DFT results

[DFT-HSE06] 4H-SiC, erbium substitutional on silicon, 4H polytype, quasi-cubic (k) Si site, charge -1 (remark: from a small supercell, whose images affect the defect strongly): minimum principal value of the onsite force-constant tensor Φii of the erbium atom = 20.9 eV/Å², middle eigenvalue of the on-site force-constant matrix of Er = 24.4 eV/Å², on-site spring constant k_max of erbium in the direction of greatest stiffness = 24.4 eV/Å²
[DFT-HSE06] GaN, erbium substitutional on gallium, neutral (remark: from a small supercell, whose images affect the defect strongly): minimum principal value of the onsite force-constant tensor Φii of the erbium atom = 19.8 eV/Å², middle eigenvalue of the on-site force-constant matrix of Er = 23.7 eV/Å², on-site spring constant k_max of erbium in the direction of greatest stiffness = 23.7 eV/Å²